[r2SCAN+rVV10] AlMe2Cl adsorbed on a free monolayer of MoSe2, molecular adsorbate, areal density 0.66 nm⁻²: net Bader charge on the adsorbate = -0.01 e, vacuum level shift on adsorption = 0.32 eV
[scalar-relativistic r2SCAN] neutral He atom interacting with a neutral Cd atom in vacuum, lowest electronic state found, unrestricted calculation: net number of unpaired spins (2.2 Å apart) = 0.00, net number of unpaired spins (2.4 Å apart) = 0.00, net number of unpaired spins (2.6 Å apart) = 0.00, net number of unpaired spins (2.8 Å apart) = 0.00, net number of unpaired spins (3 Å apart) = 0.00, net number of unpaired spins (3.25 Å apart) = 0.00
[optB88-vdW//r2SCAN+rVV10] clean W(110), HfCl4 adsorbed on a full inhibitor layer of butyl(dimethylamino)dimethylsilane (bound by SiMe2(nBu)(NMe2) → SiC8H20N* + ½ H2; 2.0 per nm²), less one molecule per cell,, 1.48 nm² surface unit cell (remark: not checked against measurements; it binds more strongly between the inhibitors): molecular adsorption energy (negative if bound) = -0.71 eV
[r2SCAN+rVV10] Nb(110) with 7.3×10¹⁴ F/cm² on its terrace, etch step *NbO + *F → NbOF(g) (the Nb is an adatom, and takes F from the terrace), surface unit cell of 1.23 nm² (remark: not checked against measurements; the open-shell product is less sure): reaction energy (to the separated products) = 4.93 eV, desorption energy of the gaseous product = 4.78 eV, desorption energy of the gaseous product (from its lowest adsorbed form found) = 5.14 eV
[ωB97M-V//ωB97X-D3(BJ)] the gas-phase oxidative addition Ru(C2H5)Cp(CO) + NH3 → RuH(C2H5)(NH2)Cp(CO) (remark: this method missed its lab check on transition metals' reaction enthalpies): reaction enthalpy at 298 K = 80.1 kJ/mol, Gibbs energy of reaction at 100 °C and 1 bar = 136.5 kJ/mol, Gibbs energy of reaction at 200 °C and 1 bar = 151.4 kJ/mol, Gibbs energy of reaction at 300 °C and 1 bar = 166.1 kJ/mol, Gibbs energy of reaction at 400 °C and 1 bar = 180.6 kJ/mol
[CCSD(T)//PBE0-D3(BJ)] gas-phase reaction NF2Cl → NF2 + Cl (remark: not checked against measurements): bond dissociation enthalpy at 298 K = 144.1 kJ/mol
[ωB97X-D3(BJ)] gaseous NbCl4(NHMe)⁺, doublet, cation of: tetrachloro(methylamido)niobium (remark: the ion is at best metastable): Hirshfeld charge on the Nb atom = 0.82 e, Hirshfeld charge on each Cl atom = -0.04 e, Hirshfeld charge on the methylamido ligand = 0.30 e, Hirshfeld spin population on the Nb atom = 0.01, Hirshfeld spin population on each Cl atom = 0.01, Hirshfeld spin population on the methylamido ligand = 0.93
[r²SCAN] InGaZnO4 (amorphous), In atom (bonded to 6 O; 3.75 Å from the defect) at an O vacancy (charge 0; the missing O was bonded to 3 In and 1 Ga; nearest metals Ga at 1.8 Å, In at 2.0 Å, In at 2.3 Å, In at 2.6 Å and Ga at 3.6 Å) (remark: such values missed their lab check, which had only other elements; a learned potential made the glass; it may ionize in a larger cell): quadrupole coupling C_Q of ¹¹⁵In = 151 MHz, field-gradient asymmetry η = 0.36
[HISS] an O vacancy holding two H in amorphous Ga-Zn oxide (Ga:Zn = 1:5), mean over sites (remark: a learned potential made the glass; not checked against measurements): reaction energy per H of filling the vacancy from H2 gas (negative if favourable) (charge 0 when empty and 0 when filled, Fermi level at the conduction band minimum) = -0.12 eV, reaction energy per H of filling the vacancy from H2 gas (negative if favourable) (charge +2 when empty and 0 when filled, Fermi level at the conduction band minimum) = -0.88 eV
[PBE0-D3(BJ)//ωB97X-D3(BJ)] gas-phase ion-pair formation e⁻ + Sb(iPr)Cl2 → Sb(iPr)Cl⁺ + Cl⁻ + e⁻ (remark: not checked against measurements): thermochemical threshold energy at 0 K = 7.61 eV
[DD-PBE0 on HSE06 geometries] 4H-SiC [P6_3mc], N interstitial defect complexed with a N interstitial defect, 4H polytype, charge +1, spin 1/2, about C1 symmetry, nucleus: C with 4 Si at 1.79 to 1.91 Å, 2.79 Å from the atom with the most spin (remark: this charge is never the stable one): isotropic ¹³C hyperfine coupling a = 20.7 MHz, axial ¹³C hyperfine coupling b (A∥ = a + 2b) = 3.50 MHz, net spin on the atom (in its Voronoi cell) = 0.032 electrons
[LAK on r2SCAN geometries] amorphous multicomponent oxide with In, Ga and Zn cations in a mole ratio of 1:1:2, O atom (bonded to 1 In and 2 Zn; 3.05 Å from the defect) at an O vacancy (charge 0; the missing O was bonded to 1 In, 1 Ga and 2 Zn; nearest metals Ga at 1.7 Å, Zn at 1.7 Å, In at 1.8 Å, Zn at 2.3 Å and In at 3.4 Å) (remark: such values missed their lab check; a learned potential made the glass): quadrupole coupling C_Q of ¹⁷O = -2.98 MHz
[transition-state theory on r2SCAN+rVV10] clean Cu(111), HfI4 adsorbed on a full inhibitor layer of acetic acid (bound by AcOH → C2H3O2* + ½ H2; 6.7 per nm²), less one molecule per cell,, 1.48 nm² surface unit cell (remark: not checked against measurements; with estimated vibrations): Arrhenius activation energy of molecular desorption (250 °C) = 0.62 eV, log10 of the prefactor of molecular desorption in s⁻¹ (250 °C) = 17.8, log10 of the rate constant of molecular desorption in s⁻¹ (150 °C) = 10.4, log10 of the rate constant of molecular desorption in s⁻¹ (250 °C) = 11.9, log10 of the rate constant of molecular desorption in s⁻¹ (350 °C) = 12.8
[rev-vdW-DF2] Cl substituting for one Mo atom at a depth of 4.4 Å in Mo(110) (remark: this method missed its lab check on pure metals): substitution energy (Cl taken from gaseous HCl minus ½ H2, Mo returned to solid Mo) = 3.48 eV
[rev-vdW-DF2] Al-terminated Al3Ti(110) with an adlayer of CN, 1.4 nm² surface supercell (remark: not checked against measurements; the surface itself rearranges; lies above a mixture of thinner and denser layers in rev-vdW-DF2): mean formation energy per adsorbate (5.7 per nm², against CH4(g), NH3(g) and H2(g)) = 1.98 eV
[ωB97M-V//r2SCAN+rVV10] ScF3 (100) facet at its site of sixfold coordination, reaction Sc(acac)* + F* + Sn(acac)2(g) → Sc(acac)2* + SnF(acac)(g) at a top Sc atom (originally bonded to 6 F), surface unit cell of 1.62 nm² (remark: not checked against measurements; a state may be metastable; crowded by its periodic images): reaction energy of the ligand's uptake = -0.16 eV